DFT results

1. non-crystalline Ga-Zn oxide of metal composition Ga:Zn = 1:2, O atom (bonded to 1 Ga and 2 Zn; 3.96 Å from the defect) at interstitial H (charge -1; as H on metal; nearest metals Zn at 1.7 Å, Zn at 1.7 Å, Zn at 2.6 Å, Ga at 2.7 Å and Zn at 2.7 Å): LAK on r2SCAN geometries (remark: such values missed their lab check; a learned potential made the glass; usually not the lowest form at this charge) ¹⁷O quadrupole coupling constant (C_Q) 3.36 MHz